Simulation summary

r2SCAN run on Ga5FeLa3 in P-62m finished: ΔHf = -0.52 eV/atom
r2SCAN+rVV10 run on Pu2AgRbBr8 in P2/m finished: ΔHf = -1.63 eV/atom
r2SCAN run on NiRh4Ir2Pt2 in C2/m finished: ΔHf = 0.00 eV/atom
r2SCAN run on CdLa2B10O19 in C2 finished: ΔHf = -2.78 eV/atom